Simulation summary

K₃Na₆As₂P (No. 71), -3% biaxial strain parallel to (010) by DFT-HSE06 → distance from K to its farthest first-shell neighbor 3.157 Å, lattice strain Δd/d0 of the (010) planes 2.548 %
KLa₂NbO₆ (No. 12), +2% biaxial strain parallel to (001) by DFT-HSE06 → distance from K to its farthest first-shell neighbor 3.125 Å, lattice strain Δd/d0 of the (001) planes -1.448 %